First-principles data

## B3 Lu1 Pt1 (131) surface in Cmcm
r2SCAN results
Ead (intact H2O, r2SCAN): -1.01 eV

## Cd3 Cl1 H1 S3 in Pm
HSE06 results
computed VBM–CBM gap: 2.74 eV

## Ge1 Ir2 Si1 in P21/c
r2SCAN results
formation energy from the elements: -0.56 eV atom⁻¹

## Cd1 O6 Sn2 Zn1 in R3
r2SCAN results
computed VBM–CBM gap: 1.66 eV

## O4 Sb1 Tm1 in P-1
the study of doping limits (r²SCAN, against HSE06's band edges) results
n-type pinning energy below the CBM: 0.10 eV
EF − EV at the p-type doping limit: 1.70 eV

## Cu1 Se4 Tl2 V1 in C2
r²SCAN+rVV10 results
K0: 28 GPa

## As1 Cs2 P2 in Fmmm
HSE06 results
computed VBM–CBM gap: 1.06 eV

## Ac1 N1 O2 Th1 in P-3m1
r²SCAN+rVV10 results
magnetic moment: 0.00 μB per atom

## Bi1 In2 Sn1 (001) surface in P4mm
r²SCAN+rVV10 results
surface energy γ: 0.43 J m-2

## Ag1 I5 Li4 in Pna21
HSE06 results
computed smallest direct gap: 4.61 eV

## F6 Pt1 Sn1 in R-3
r2SCAN results
formation energy from the elements: -2.01 eV atom⁻¹

## F3 K2 O3 Tc1 in P3m1
r²SCAN+rVV10 results
calculated density: 3.65 g/cm^3
signed distance to the hull of all other phases (positive above): -54 meV/atom